Calculated properties

ordered Hg0.25Mg0.75S0.5Se0.5 (P3m1), (11-20) surface, 8.3-Å-thick slab
functional: DFT (PBEsol)
ionisation energy: 6.05 eV

HfZrSe2Te2 (P2/m), sheet, 1 layer
functional: r2SCAN+D3(BJ)
average DOS within approximately ±0.2 eV of the Fermi level: 0.108 states/eV per atom

YSc2InN4 (I4/mmm), (100) surface, 7.0-Å-thick slab
functional: DFT (r2SCAN)
electron affinity (EA): 2.39 eV

Fe8SeSTe6 (Amm2)
functional: DFT (PBE)
V/N: 22.7 Å^3/atom

TaMoSe4 (P-6m2), Bi_Se (next to 3 Mo), 1-in-16 replacement
functional: rev-vdW-DF2
remark: doubtful
average DOS within approximately ±0.4 eV of the Fermi level: 0.525 states/eV per atom

Au2PTe3I2 (Pm)
functional: DFT (PBE)
remark: doubtful: the cell and its end members may not have kept one structure
formation energy referenced to the Pmma phases of AuTe2I and AuP2I: 15.95 meV atom⁻¹

MgZnO2 (P4/mmm), (110) surface, 6.4 Å film
functional: DFT (PBEsol)
nearest-neighbor distance averaged over all atoms: 2.107 angstrom
z_max − z_min of the slab's atomic positions: 4.343 angstrom
minimum nearest-neighbour distance: 2.085 angstrom

Y2InCu3O6 (C2/m)
functional: DFT (PBEsol)
formation energy referenced to the R-3m phases of YCuO2 and InCuO2: 24.08 meV atom⁻¹

fcc Ag, Cu_Ag, 1-in-27 replacement
functional: PET-OMat-S (machine-learned potential)
energy of substitution: 0.37 eV

CoNiSi4 (R-3m)
functional: WC
average DOS within approximately ±0.4 eV of the Fermi level: 0.187 states/eV per atom

ordered MoS1.5Se0.5 (P2_1/m), sheet, 1-layer
functional: rev-vdW-DF2
remark: doubtful
electron affinity (EA): 4.09 eV

M'-YTaO4 (P2/c), Cl substituting for O (4-fold site), 1 in 16
functional: PBE+rVV10L
remark: doubtful: it includes the strain energy of another functional's geometry
energy of substitution: 5.35 eV